Computed values

ordered PbZr0.5Ti0.5O3 [I4/m, No. 87], +1.5% (001) biaxial strain | PBEsol | average volume per atom: 13.2 Å3/atom
ordered Hg0.5Zn0.5Se0.5Te0.5 [R3m, No. 160] | HSE03 | computed band gap: 0.34 eV
AlSc2N3 [R3, No. 146] | SevenNet-l3i5 (machine-learned potential) (remark: without LO-TO splitting) | highest phonon wavenumber at q = 0 (without LO–TO splitting): 661 cm⁻¹
Ni2CoIrSi4 [Pm, No. 6], +2.4% (001) biaxial strain | PET-OMat-S (machine-learned potential) | average volume per atom: 13.0 Å3/atom